{"formula": "orthorhombic Si4 Ta1 Ti3", "sg": "No. 47", "case": "+1.6% (001) biaxial strain, out-of-plane dimension fixed", "xc": "LDA", "density of states within about 0.2 eV of the Fermi energy [states/eV per atom]": 0.614, "strain energy [meV atom⁻¹]": 6.656, "half-trace of the in-plane stress tensor (compression negative) [GPa]": 4.637}
{"formula": "cubic N1 Zr1", "sg": "No. 216", "case": "in the NbN lattice", "xc": "LDA", "density of states within about 0.2 eV of the Fermi energy [states/eV per atom]": 0.315, "mean Fermi speed [10⁵ m/s]": 7.133}
{"formula": "orthorhombic Al5 Ta3", "sg": "No. 47", "xc": "LAK", "density of states within about 0.2 eV of the Fermi energy [states/eV per atom]": 0.423}
{"formula": "tetragonal Cd1 Cu2 Hf1 O4", "sg": "No. 107", "xc": "MS2", "density of states within about 0.2 eV of the Fermi energy [states/eV per atom]": 0.270}
{"formula": "hexagonal Co3 P2 Zr1", "sg": "No. 191", "xc": "r²SCAN", "density of states within about 0.2 eV of the Fermi energy [states/eV per atom]": 0.688, "spin polarization ratio near the Fermi energy [%]": 48.69, "largest local spin magnetic moment μ_spin [μB]": 0.434}
{"formula": "monoclinic Ge1 Ni2 Si1", "sg": "No. 4", "xc": "LDA", "density of states within about 0.2 eV of the Fermi energy [states/eV per atom]": 0.388}
{"formula": "NiCuAl2", "sg": "P4/mmm", "xc": "PBE", "density of states within about 0.2 eV of the Fermi energy [states/eV per atom]": 0.235, "mean Fermi speed [10⁵ m/s]": 8.847}
{"formula": "cubic Ga1 Li3", "sg": "No. 225", "xc": "PBEsol", "density of states within about 0.2 eV of the Fermi energy [states/eV per atom]": 0.389, "G_Hill [GPa]": 17.93, "Hill Young's modulus EH [GPa]": 44.46, "ν (Hill average)": 0.240}
{"formula": "rhombohedral C5 Nb3 Ta2", "sg": "No. 166", "case": "biaxial ε∥ = +0.5%, (0001) plane", "xc": "PBE", "density of states within about 0.2 eV of the Fermi energy [states/eV per atom]": 0.376, "strain energy [meV atom⁻¹]": 0.928, "half-trace of the in-plane stress tensor (compression negative) [GPa]": 2.933}
{"formula": "A15 Ta3Au", "sg": "Pm-3n", "case": "+1.5% biaxial strain in the (110) plane", "xc": "PBEsol", "density of states within about 0.2 eV of the Fermi energy [states/eV per atom]": 1.379, "strain energy [meV atom⁻¹]": 6.998, "half-trace of the in-plane stress tensor (compression negative) [GPa]": 4.423}
{"formula": "rhombohedral Cu6 Pt1", "sg": "No. 166", "xc": "WC", "density of states within about 0.2 eV of the Fermi energy [states/eV per atom]": 0.333}
{"formula": "tetragonal Ge2 Pb1 Si1", "sg": "No. 115", "case": "applied [100]–[001] shear of +4.5%", "xc": "PBE", "density of states within about 0.2 eV of the Fermi energy [states/eV per atom]": 0.096}